[r2SCAN+SOC] 3R-NbSe2 (R3m), Cl substituting for Se (site 1 of 2), 1 in 32 (remark: doubtful: it includes the strain energy of another functional's geometry): substitution energy = -1.23 eV
[HSE06 hybrid DFT] Pb2SnSTe2 (P-3m1), Se substituting for S, 1 in 4 (remark: doubtful: it includes the strain energy of another functional's geometry): substitution energy = -0.18 eV
[DFT (PBEsol)] Zr3O (No. 182), substitutional Pb impurity at the Zr site, sublattice concentration 1/18: substitution energy = 0.95 eV
[rVV10] zirconium molybdate (No. 12), substitutional Sc impurity at the Zr site, sublattice concentration 1/4 (remark: doubtful: the cells may differ in a second way, such as a distortion that only some of them made, so their differences needn't come from the stated change): substitution energy = 2.69 eV
[TM] ScTeS (No. 63), substitutional Br impurity at the Te site, sublattice concentration 1/12 (remark: doubtful: it includes the strain energy of another functional's geometry): substitution energy = -0.93 eV
[vdW-DF-cx] PdPtGe4 (No. 166), substitutional Ag impurity at the Pt site, sublattice concentration 1/4 (remark: doubtful: it includes the strain energy of another functional's geometry): substitution energy = 1.76 eV
[r2SCAN meta-GGA] In4Au3 (No. 220), substitutional Ag impurity at the Au site, sublattice concentration 1/12: substitution energy = 0.60 eV
[DFT-LDA] MoWSeTe3 (No. 156), substitutional Fe impurity at the Mo site (site 1 of 2), sublattice concentration 1/6 (remark: doubtful: it includes the strain energy of another functional's geometry): substitution energy = 1.68 eV
[r2SCAN+D3(BJ)+SOC] GaAu2Mg (No. 194), substitutional Al impurity at the Ga site, sublattice concentration 1/8 (remark: doubtful: it includes the strain energy of another functional's geometry): substitution energy = -0.42 eV
[SG4] AuCaSrSi3 (No. 69), substitutional As impurity at the Si site (site 1 of 2), sublattice concentration 1/12 (remark: doubtful: it includes the strain energy of another functional's geometry): substitution energy = -0.03 eV
[r2SCAN meta-GGA] Ag2HgSnTe4 (I-42m), Cd substituting for Hg, 1 in 4: substitution energy = -0.70 eV
[HSE06 hybrid DFT] Co3V (No. 221), substitutional Ag impurity at the Co site, sublattice concentration 1/24: substitution energy = 1.99 eV
[DFT (PBEsol)] TiSi2-type Al2Ru, substitutional Br impurity at the Ru site, sublattice concentration 1/8: substitution energy = 5.83 eV
[r2SCAN+rVV10] α-stannous oxide, substitutional Cd impurity at the Sn site, sublattice concentration 1/16: substitution energy = 0.58 eV
[DFT (PBEsol)] TaTi2B6 (No. 191), substitutional P impurity at the B site, sublattice concentration 1/18: substitution energy = 3.14 eV
[DFT (PBEsol)] Zn3Cu2Sc3 (No. 189), substitutional Al impurity at the Zn site, sublattice concentration 1/9: substitution energy = -0.30 eV
[DFT (PBEsol)] wurtzite zinc telluride (No. 186), substitutional Ag impurity at the Zn site, sublattice concentration 1/18: substitution energy = 1.16 eV
[HSE06+D3(BJ)] Ga8Te3S5 (No. 1), substitutional Br impurity at the S site (site 4 of 5), sublattice concentration 1/10 (remark: doubtful): substitution energy = 1.44 eV
[DFT-LDA] Cr5B2P (Fmmm), Mo substituting for Cr (9-fold site), 1 in 20 (remark: doubtful: it includes the strain energy of another functional's geometry): substitution energy = 0.36 eV
[DFT (PBEsol)] In3Hf10Sb3 (No. 189), substitutional Zn impurity at the In site, sublattice concentration 1/6: substitution energy = -0.02 eV
[r2SCAN+D3(BJ)] HgCuAgSiS4 (No. 82), substitutional Sb impurity at the S site, sublattice concentration 1/16 (remark: doubtful: it includes the strain energy of another functional's geometry): substitution energy = 2.07 eV
[r2SCAN+D3(BJ)] Ta3NbMoS10 (Cm), P substituting for S (site 7 of 10), 1 in 30: substitution energy = 2.22 eV
[HSE06+D3(BJ)] TiZrSe4 (No. 10), substitutional Nb impurity at the Zr site, sublattice concentration 1/4: substitution energy = 2.12 eV
[HSE06 hybrid DFT] AlIn5Sb6 (No. 115), substitutional Bi impurity at the Sb site (site 2 of 3), sublattice concentration 1/24: substitution energy = 0.42 eV
[DFT (PBEsol)] monoclinic nickel(II) tungstate, substitutional Sb impurity at the W site, sublattice concentration 1/4 (remark: not the ground state): substitution energy = 3.84 eV
[r2SCAN+SOC] TiCu2Al (P4mm), Hf substituting for Ti (site 2 of 3), 1 in 12 (remark: doubtful: it includes the strain energy of another functional's geometry): substitution energy = 0.12 eV
[r2SCAN meta-GGA] NiAs-type CuSn, substitutional Ni impurity at the Cu site, sublattice concentration 1/16: substitution energy = -0.54 eV
[HSE06 hybrid DFT] zinc-blende GaN (F-43m), Ir substituting for Ga, 1 in 16 (remark: doubtful: it includes the strain energy of another functional's geometry): substitution energy = 5.77 eV
[r2SCAN+D3(BJ)] wurtzite-stannite CZGS, substitutional As impurity at the S site (site 1 of 3), sublattice concentration 1/16 (remark: doubtful: it includes the strain energy of another functional's geometry): substitution energy = 1.68 eV
[DFT-LDA] gallium(III) phosphide, substitutional Cu impurity at the Ga site, sublattice concentration 1/27 (remark: doubtful: it includes the strain energy of another functional's geometry): substitution energy = 1.73 eV
[r2SCAN meta-GGA] stannite SnHgCu2Te4, substitutional Ru impurity at the Cu site, sublattice concentration 1/8 (remark: doubtful): substitution energy = 1.76 eV
[vdW-DF-cx] NiRhScSi3 (No. 12), substitutional Sn impurity at the Si site (3-fold site), sublattice concentration 1/24 (remark: doubtful: it includes the strain energy of another functional's geometry): substitution energy = 0.93 eV